Formula & Symmetry & Case & Method & Remark & Result \\
\hline
RbKS & Pnma & electrons & r2SCAN+SOC & - & S at carrier concentration 1e+18 cm⁻³ and T = 600 K -439 uV/K; S at carrier concentration 1e+19 cm⁻³ and T = 600 K -246 uV/K; S at carrier concentration 1e+20 cm⁻³ and T = 600 K -88 uV/K \\
Sr$_{3}$Al$_{2}$MoO$_{9}$ & P$\bar{3}$m1, #164 & holes & HSE06+SOC & - & S at carrier concentration 1e+18 cm⁻³ and T = 600 K 760 uV/K; S at carrier concentration 1e+19 cm⁻³ and T = 600 K 562 uV/K; S at carrier concentration 1e+20 cm⁻³ and T = 600 K 369 uV/K; S at carrier concentration 1e+21 cm⁻³ and T = 600 K 201 uV/K \\
C$_{11}$H$_{9}$CuIN$_{3}$O & P$\bar{1}$, #2 & electron carriers & HSE06+SOC & - & S at carrier concentration 1e+18 cm⁻³ and T = 600 K -700 uV/K; S at carrier concentration 1e+19 cm⁻³ and T = 600 K -501 uV/K; S at carrier concentration 1e+20 cm⁻³ and T = 600 K -303 uV/K; S at carrier concentration 1e+21 cm⁻³ and T = 600 K -103 uV/K \\
indium orthotantalate & Cmmm, #65 & electron carriers & r2SCAN+SOC & - & S at carrier concentration 1e+18 cm⁻³ and T = 600 K -572 uV/K; S at carrier concentration 1e+19 cm⁻³ and T = 600 K -375 uV/K; S at carrier concentration 1e+20 cm⁻³ and T = 600 K -193 uV/K; S at carrier concentration 1e+21 cm⁻³ and T = 600 K -86 uV/K \\
dipotassium diselenide & P$\bar{6}$2m, #189 & electron carriers & r2SCAN+SOC & The undoped crystal's own electrons and holes change the coefficient by 10 μV/K or more up to 10¹⁸ per cm³ at 900 K, and the second set's often at heavier doping and lower temperature too. Those values hang on the gap, and on giving electrons and holes the same relaxation time. r2SCAN usually makes a gap too narrow. HSE06 gives these bands a gap of 1.54 eV & S at carrier concentration 1e+18 cm⁻³ and T = 600 K -630 uV/K; S at carrier concentration 1e+19 cm⁻³ and T = 600 K -433 uV/K; S at carrier concentration 1e+20 cm⁻³ and T = 600 K -249 uV/K; S at carrier concentration 1e+21 cm⁻³ and T = 600 K -105 uV/K \\
C$_{6}$H$_{3}$Li$_{2}$N$_{3}$O$_{7}$ & P2$_{1}$, #4 & electron carriers & HSE06+SOC & - & S at carrier concentration 1e+18 cm⁻³ and T = 600 K -744 uV/K; S at carrier concentration 1e+19 cm⁻³ and T = 600 K -545 uV/K; S at carrier concentration 1e+20 cm⁻³ and T = 600 K -347 uV/K; S at carrier concentration 1e+21 cm⁻³ and T = 600 K -152 uV/K \\
Ba2(NO3)(OH)3 & P-62m & electrons & r2SCAN+SOC & The electrons are so heavy that they may hop rather than move in bands, which the calculation assumes & S at carrier concentration 1e+18 cm⁻³ and T = 600 K -761 uV/K; S at carrier concentration 1e+19 cm⁻³ and T = 600 K -563 uV/K; S at carrier concentration 1e+20 cm⁻³ and T = 600 K -365 uV/K; S at carrier concentration 1e+21 cm⁻³ and T = 600 K -173 uV/K \\
Ag$_{3}$NbS$_{4}$ & P$\bar{4}$3m, #215 & electron carriers & HSE06+SOC & - & S at carrier concentration 1e+18 cm⁻³ and T = 600 K -715 uV/K; S at carrier concentration 1e+19 cm⁻³ and T = 600 K -517 uV/K; S at carrier concentration 1e+20 cm⁻³ and T = 600 K -320 uV/K; S at carrier concentration 1e+21 cm⁻³ and T = 600 K -133 uV/K \\
C$_{3}$H$_{4}$KN$_{7}$O & P2$_{1}$, #4 & electron carriers & HSE06+SOC & The electrons are so heavy that they may hop rather than move in bands, which the calculation assumes & S at carrier concentration 1e+18 cm⁻³ and T = 600 K -759 uV/K; S at carrier concentration 1e+19 cm⁻³ and T = 600 K -561 uV/K; S at carrier concentration 1e+20 cm⁻³ and T = 600 K -364 uV/K; S at carrier concentration 1e+21 cm⁻³ and T = 600 K -173 uV/K \\
alpha-elemental boron & - & holes & r2SCAN+SOC & - & S at carrier concentration 1e+18 cm⁻³ and T = 600 K 482 uV/K; S at carrier concentration 1e+19 cm⁻³ and T = 600 K 287 uV/K; S at carrier concentration 1e+20 cm⁻³ and T = 600 K 121 uV/K \\
BaGaH$_{5}$ & P2$_{1}$, #4 & holes & HSE06+SOC & - & S at carrier concentration 1e+18 cm⁻³ and T = 600 K 580 uV/K; S at carrier concentration 1e+19 cm⁻³ and T = 600 K 383 uV/K; S at carrier concentration 1e+20 cm⁻³ and T = 600 K 196 uV/K; S at carrier concentration 1e+21 cm⁻³ and T = 600 K 72 uV/K \\
α-stannous selenide & Pnma, #62 & holes & HSE06+SOC & - & S at carrier concentration 1e+18 cm⁻³ and T = 600 K 586 uV/K; S at carrier concentration 1e+19 cm⁻³ and T = 600 K 389 uV/K; S at carrier concentration 1e+20 cm⁻³ and T = 600 K 204 uV/K; S at carrier concentration 1e+21 cm⁻³ and T = 600 K 62 uV/K \\
Rb$_{2}$LaNb$_{2}$O$_{7}$Cl & P4/mmm, #123 & electron carriers & HSE06+SOC & - & S at carrier concentration 1e+18 cm⁻³ and T = 600 K -554 uV/K; S at carrier concentration 1e+19 cm⁻³ and T = 600 K -357 uV/K; S at carrier concentration 1e+20 cm⁻³ and T = 600 K -169 uV/K; S at carrier concentration 1e+21 cm⁻³ and T = 600 K -30 uV/K \\
MgHfF$_{6}$ & R$\bar{3}$, #148 & holes & HSE06+SOC & The holes are so heavy that they may hop rather than move in bands, which the calculation assumes & S at carrier concentration 1e+18 cm⁻³ and T = 600 K 888 uV/K; S at carrier concentration 1e+19 cm⁻³ and T = 600 K 690 uV/K; S at carrier concentration 1e+20 cm⁻³ and T = 600 K 491 uV/K; S at carrier concentration 1e+21 cm⁻³ and T = 600 K 292 uV/K \\
CaGe$_{4}$O$_{9}$ & C2, #5 & electron carriers & r2SCAN+SOC & - & S at carrier concentration 1e+18 cm⁻³ and T = 600 K -455 uV/K; S at carrier concentration 1e+19 cm⁻³ and T = 600 K -261 uV/K; S at carrier concentration 1e+20 cm⁻³ and T = 600 K -98 uV/K \\
KMgP & P4/nmm, #129 & electron carriers & r2SCAN+SOC & - & S at carrier concentration 1e+18 cm⁻³ and T = 600 K -411 uV/K; S at carrier concentration 1e+19 cm⁻³ and T = 600 K -224 uV/K; S at carrier concentration 1e+20 cm⁻³ and T = 600 K -107 uV/K \\
CH$_{3}$NH$_{3}$AsO$_{2}$·H$_{2}$O & P2$_{1}$, #4 & electron carriers & HSE06+SOC & - & S at carrier concentration 1e+18 cm⁻³ and T = 600 K -715 uV/K; S at carrier concentration 1e+19 cm⁻³ and T = 600 K -516 uV/K; S at carrier concentration 1e+20 cm⁻³ and T = 600 K -320 uV/K; S at carrier concentration 1e+21 cm⁻³ and T = 600 K -140 uV/K \\
La2PtO4 & Cmce & holes & HSE06+SOC & - & S at carrier concentration 1e+18 cm⁻³ and T = 600 K 785 uV/K; S at carrier concentration 1e+19 cm⁻³ and T = 600 K 587 uV/K; S at carrier concentration 1e+20 cm⁻³ and T = 600 K 391 uV/K; S at carrier concentration 1e+21 cm⁻³ and T = 600 K 210 uV/K \\
MgZn$_{2}$O$_{3}$ & Imm2, #44 & electron carriers & HSE06+SOC & - & S at carrier concentration 1e+18 cm⁻³ and T = 600 K -428 uV/K; S at carrier concentration 1e+19 cm⁻³ and T = 600 K -235 uV/K; S at carrier concentration 1e+20 cm⁻³ and T = 600 K -82 uV/K \\
Rb$_{2}$SeCl$_{6}$ & Fm$\bar{3}$m, #225 & holes & r2SCAN+SOC & - & S at carrier concentration 1e+18 cm⁻³ and T = 600 K 765 uV/K; S at carrier concentration 1e+19 cm⁻³ and T = 600 K 566 uV/K; S at carrier concentration 1e+20 cm⁻³ and T = 600 K 367 uV/K; S at carrier concentration 1e+21 cm⁻³ and T = 600 K 163 uV/K \\
Ag2CdZn3Ga2S8 & P1 & holes & r2SCAN+SOC & - & S at carrier concentration 1e+18 cm⁻³ and T = 600 K 690 uV/K; S at carrier concentration 1e+19 cm⁻³ and T = 600 K 493 uV/K; S at carrier concentration 1e+20 cm⁻³ and T = 600 K 300 uV/K; S at carrier concentration 1e+21 cm⁻³ and T = 600 K 131 uV/K \\
Ba$_{2}$ZnTeO$_{6}$ & Fm$\bar{3}$m, #225 & electron carriers & HSE06+SOC & - & S at carrier concentration 1e+18 cm⁻³ and T = 600 K -406 uV/K; S at carrier concentration 1e+19 cm⁻³ and T = 600 K -216 uV/K; S at carrier concentration 1e+20 cm⁻³ and T = 600 K -71 uV/K \\
Rb2Si4O9 & P63/m & electrons & r2SCAN+SOC & - & S at carrier concentration 1e+18 cm⁻³ and T = 600 K -477 uV/K; S at carrier concentration 1e+19 cm⁻³ and T = 600 K -282 uV/K; S at carrier concentration 1e+20 cm⁻³ and T = 600 K -112 uV/K \\
IrSbSe4 & C2/m & electrons & r2SCAN+SOC & The undoped crystal's own electrons and holes change the coefficient by 10 μV/K or more up to 10¹⁸ per cm³ at 600 K and up to 10¹⁹ at 900 K, and the second set's often at heavier doping and lower temperature too. Those values, of which some even have their sign reversed, hang on the gap, and on giving electrons and holes the same relaxation time. r2SCAN usually makes a gap too narrow. HSE06 gives these bands a gap of 0.95 eV & S at carrier concentration 1e+18 cm⁻³ and T = 600 K -506 uV/K; S at carrier concentration 1e+19 cm⁻³ and T = 600 K -507 uV/K; S at carrier concentration 1e+20 cm⁻³ and T = 600 K -316 uV/K; S at carrier concentration 1e+21 cm⁻³ and T = 600 K -143 uV/K \\
Y$_{3}$SbO$_{3}$ & C2/m, #12 & holes & HSE06+SOC & - & S at carrier concentration 1e+18 cm⁻³ and T = 600 K 605 uV/K; S at carrier concentration 1e+19 cm⁻³ and T = 600 K 407 uV/K; S at carrier concentration 1e+20 cm⁻³ and T = 600 K 214 uV/K; S at carrier concentration 1e+21 cm⁻³ and T = 600 K 56 uV/K \\
Cu$_{2}$InAlSe$_{2}$S$_{2}$ & P1, #1 & holes & r2SCAN+SOC & The undoped crystal's own electrons and holes change the coefficient by 10 μV/K or more up to 10¹⁸ per cm³ at 900 K, and the second set's often at heavier doping and lower temperature too. Those values hang on the gap, and on giving electrons and holes the same relaxation time. r2SCAN usually makes a gap too narrow. HSE06 gives these bands a gap of 1.71 eV & S at carrier concentration 1e+18 cm⁻³ and T = 600 K 696 uV/K; S at carrier concentration 1e+19 cm⁻³ and T = 600 K 498 uV/K; S at carrier concentration 1e+20 cm⁻³ and T = 600 K 308 uV/K; S at carrier concentration 1e+21 cm⁻³ and T = 600 K 153 uV/K \\
Mg$_{2}$Nb$_{2}$O$_{7}$ & P$\bar{1}$, #2 & electron carriers & HSE06+SOC & - & S at carrier concentration 1e+18 cm⁻³ and T = 600 K -763 uV/K; S at carrier concentration 1e+19 cm⁻³ and T = 600 K -564 uV/K; S at carrier concentration 1e+20 cm⁻³ and T = 600 K -366 uV/K; S at carrier concentration 1e+21 cm⁻³ and T = 600 K -170 uV/K \\
Na$_{2}$PdH$_{2}$ & I4/mmm, #139 & holes & r2SCAN+SOC & The undoped crystal's own electrons and holes change the coefficient by 10 μV/K or more up to 10²⁰ per cm³ at 300 K, up to 10²¹ at 600 K and up to 10²¹ at 900 K, and the second set's often at heavier doping and lower temperature too. Those values, of which some even have their sign reversed, hang on the overlap, and on giving electrons and holes the same relaxation time. r2SCAN can close a real gap. HSE06 gives these bands no gap & S at carrier concentration 1e+18 cm⁻³ and T = 600 K -45 uV/K; S at carrier concentration 1e+19 cm⁻³ and T = 600 K -45 uV/K; S at carrier concentration 1e+20 cm⁻³ and T = 600 K -44 uV/K; S at carrier concentration 1e+21 cm⁻³ and T = 600 K 20 uV/K \\
tantalum oxide nitride & I4$_{1}$md, #109 & holes & HSE06+SOC & - & S at carrier concentration 1e+18 cm⁻³ and T = 600 K 587 uV/K; S at carrier concentration 1e+19 cm⁻³ and T = 600 K 390 uV/K; S at carrier concentration 1e+20 cm⁻³ and T = 600 K 202 uV/K; S at carrier concentration 1e+21 cm⁻³ and T = 600 K 82 uV/K \\
Ba$_{2}$BiNbO$_{6}$ & R$\bar{3}$, #148 & electron carriers & HSE06+SOC & - & S at carrier concentration 1e+18 cm⁻³ and T = 600 K -606 uV/K; S at carrier concentration 1e+19 cm⁻³ and T = 600 K -409 uV/K; S at carrier concentration 1e+20 cm⁻³ and T = 600 K -221 uV/K; S at carrier concentration 1e+21 cm⁻³ and T = 600 K -86 uV/K \\
Cs$_{4}$KLiGa$_{2}$F$_{12}$ & R$\bar{3}$m, #166 & electron carriers & HSE06+SOC & - & S at carrier concentration 1e+18 cm⁻³ and T = 600 K -487 uV/K; S at carrier concentration 1e+19 cm⁻³ and T = 600 K -292 uV/K; S at carrier concentration 1e+20 cm⁻³ and T = 600 K -120 uV/K \\
CuGeIrS$_{4}$ & Imma, #74 & electron carriers & r2SCAN+SOC & The undoped crystal's own electrons and holes change the coefficient by 10 μV/K or more up to 10¹⁸ per cm³ at 900 K, and the second set's often at heavier doping and lower temperature too. Those values hang on the gap, and on giving electrons and holes the same relaxation time. r2SCAN usually makes a gap too narrow. HSE06 gives these bands a gap of 1.37 eV & S at carrier concentration 1e+18 cm⁻³ and T = 600 K -516 uV/K; S at carrier concentration 1e+19 cm⁻³ and T = 600 K -323 uV/K; S at carrier concentration 1e+20 cm⁻³ and T = 600 K -155 uV/K; S at carrier concentration 1e+21 cm⁻³ and T = 600 K -57 uV/K \\